{"formula": "orthorhombic Nb14WPt", "sg": "Cmmm", "case": "neutral missing Nb atom (VNb) (site 3 of 6), 32-atom supercell, referenced to the pure elements", "xc": "DFT-PBEsol", "ΔEf [eV]": 3.43}
{"formula": "Y3PtAuAgIn3", "sg": "P3", "case": "neutral H interstitial, 27-atom cell, from the pure elements", "xc": "PET-OMAD-S (machine-learned potential)", "ΔEf [eV]": -0.36}
{"formula": "CrAsTe", "sg": "P213", "case": "neutral As-on-Cr antisite, 24-atom cell, from the pure elements", "xc": "DFT-PBEsol", "ΔEf [eV]": 0.72}
{"formula": "orthorhombic HfZrSn", "sg": "Pnma", "case": "neutral Hf on the Sn site (HfSn), 24-atom supercell, referenced to the pure elements", "xc": "DFT-r2SCAN", "ΔEf [eV]": 1.69}
{"formula": "monoclinic Hf3Cu6Ga5", "sg": "C2/m", "case": "neutral missing Ga atom (VGa) (8-fold site), 28-atom supercell, referenced to the pure elements", "xc": "PET-MAD-S 1.6 (machine-learned potential)", "ΔEf [eV]": 2.28}
{"formula": "2H-copper gallium oxide", "case": "neutral Ga on the Cu site (GaCu), 32-atom supercell, referenced to the pure elements", "xc": "SevenNet-0 (machine-learned potential)", "ΔEf [eV]": -0.21}
{"formula": "LuPtSn", "sg": "P31m", "case": "neutral Lu vacancy, 27-atom cell, from the pure elements", "xc": "DFT-r2SCAN", "ΔEf [eV]": 3.49}
{"formula": "orthorhombic BaMgAl2Si", "sg": "Imm2", "case": "neutral missing Ba atom (VBa), 25-atom supercell, referenced to the pure elements", "xc": "PET-MAD-S 1.6 (machine-learned potential)", "ΔEf [eV]": 2.90}
{"formula": "Al3PAsSb", "sg": "C222", "case": "neutral Sb vacancy (site 2 of 2), 72-atom cell, from the pure elements", "xc": "DFT-r2SCAN", "ΔEf [eV]": 2.55}
{"formula": "gunningite (H2ZnSO5)", "case": "neutral missing H atom (VH), 36-atom supercell, referenced to the pure elements", "xc": "DFT-PBEsol", "ΔEf [eV]": 3.29}
{"formula": "monoclinic Na2LaBiTe4", "sg": "P2/m", "case": "neutral La on the Na site (LaNa) (site 2 of 2), 32-atom supercell, referenced to the pure elements", "xc": "DFT-HSE06", "remark": "doubtful: it includes the strain energy of another functional's geometry", "ΔEf [eV]": -0.48}
{"formula": "triclinic Si7Ge2Sn5", "sg": "P1", "case": "neutral Si on the Sn site (SiSn) (site 3 of 5), 42-atom supercell, referenced to the pure elements", "xc": "vdW-DF-C09", "remark": "doubtful: it includes the strain energy of another functional's geometry", "ΔEf [eV]": -0.10}